Simulation summary

La4P3F [Cmmm, #65], S_P center (site 2 of 2), 1 in 12 / DFT (r2SCAN) (remark: doubtful: the cell may not be fully relaxed) / energy of substitution -1.24 eV
Zn6S2Se3Te [Cm, #8], Sb_Se center (site 2 of 3), 1 in 9 / r2SCAN+D3(BJ) / energy of substitution 2.76 eV
HfSTe [P-3m1, #164], Sb_Te center, 1 in 8 / PET-OMAD-S (machine-learned potential) (remark: doubtful: it includes the strain energy of another functional's geometry) / energy of substitution 1.32 eV
AlCuCa [P31m, #157], Ga_Al center, 1 in 9 / hybrid DFT (HSE06) (remark: doubtful: it includes the strain energy of another functional's geometry) / energy of substitution -0.18 eV
Pt3V [Pm-3m, #221], Ta_Pt center, 1 in 24 / MACE-MPA-0 (machine-learned potential) / energy of substitution -0.56 eV
Ga2Ag2STe3 [C2, #5], As_Te center (site 1 of 2), 1 in 12 / DFT (PBEsol) / energy of substitution 0.91 eV
Pd3RhHf4 [Pm, #6], Zn_Pd center (site 2 of 3), 1 in 12 / optB88-vdW (remark: doubtful: it includes the strain energy of another functional's geometry) / energy of substitution 1.29 eV
Ta2Zr3HfN6 [Cm, #8], Cl_N center (next to 2 Hf, 2 Ta and 2 Zr), 1 in 18 / hybrid DFT (HSE06) (remark: doubtful: it includes the strain energy of another functional's geometry) / energy of substitution 5.11 eV
SnGe5SeTe5 [Pm, #6], Cu_Sn center, 1 in 4 / DFT (PBEsol) / energy of substitution 0.82 eV
HfBe2 [P6/mmm, #191], Ti_Hf center, 1 in 12 / MS-PBEl (remark: doubtful: it includes the strain energy of another functional's geometry) / energy of substitution 0.16 eV
fergusonite NbLuO4 [C2/c, #15], Au_Nb center, 1 in 4 / rev-vdW-DF2 (remark: doubtful: it includes the strain energy of another functional's geometry) / energy of substitution 11.63 eV
L12 Cu3Au [Pm-3m, #221], W_Cu center, 1 in 24 / hybrid DFT (HSE06) / energy of substitution 3.00 eV
Cu3TiHf [P4/nmm, #129], Sc_Hf center, 1 in 8 / DFT (PBEsol) / energy of substitution -0.33 eV
chalcopyrite CuBS2, Se_B center, 1 in 10 / hybrid DFT (HSE06) (remark: doubtful: it includes the strain energy of another functional's geometry) / energy of substitution 4.26 eV
Re2Mo2S5Te3 [Pm, #6], O_S center (site 4 of 5), 1 in 10 / DFT (r2SCAN) (remark: doubtful: it includes the strain energy of another functional's geometry) / energy of substitution -0.78 eV
V5As3 [C2/c, #15], Ge_As center (next to 2 As and 8 V), 1 in 12 / DFT (LDA) (remark: doubtful: it includes the strain energy of another functional's geometry) / energy of substitution -0.18 eV
AlGa3SeTe5 [Cm, #8], Bi_Te center (site 2 of 5), 1 in 15 / SCAN+rVV10 (remark: doubtful: it includes the strain energy of another functional's geometry) / energy of substitution 1.15 eV
Ag2Au2Sr [I4/mmm, #139], Li_Ag center, 1 in 10 / MACE-MPA-0 (machine-learned potential) / energy of substitution -0.66 eV
ZnRh3La2Si4 [P-4m2, #115], Co_Rh center (5-fold site), 1 in 12 / MACE-MPA-0 (machine-learned potential) / energy of substitution 0.71 eV
CsC [Pnma], B substituting for C (6-fold site), 1 in 16 / hybrid DFT (HSE06) / energy of substitution 2.30 eV
TiSi2 [P3212, #153], Mn_Ti center, 1 in 9 / DFT (PBEsol) / energy of substitution 0.71 eV
B2 AlNi, Hf_Ni center, 1 in 16 / DFT (r2SCAN) / energy of substitution 3.07 eV
In5Ga3As8 [R3], Al substituting for Ga, 1 in 6 / DFT (PBEsol) / energy of substitution -0.26 eV
Cu2GeTe3 [Cm, #8], Pb_Ge center, 1 in 5 / optPBE-vdW (remark: doubtful: it includes the strain energy of another functional's geometry) / energy of substitution 0.06 eV